Calculated properties

With CHGNet 0.3.0+D3(BJ) (machine-learned potential), we obtain for nitrogen (P6₃/mmc) (at 0.5 GPa) (remark: doubtful: it relaxed to a cell whose proportions differ from the given one's by over 8%) a volume of 18 Å³ per atom. With MACE-MPA-0 (machine-learned potential), we obtain for ordered ZrPbS₃.₅Se₀.₅ (Cm) (at 4 GPa) a volume of 23 Å³ per atom.